DFT results

Cl-decorated O vacancy near the interface of amorphous Al2O3 on amorphous InGaZnO4, depth in a-Al2O3 = 5.1 Å, relative to interface 1; hybrid DFT (HSE06) (remark: one site in one model; a nearby site is lower; a lower state of another sort isn't counted; a lower structure may be missing; not checked against measurements); passivation reaction energy (negative if exothermic) exchanging atoms with Cl2 molecules (Fermi level at mid-gap of amorphous InGaZnO4) -0.32 eV; passivation reaction energy (negative if exothermic) from HCl, releasing 1/2 H2 (Fermi level at mid-gap of amorphous InGaZnO4) 0.66 eV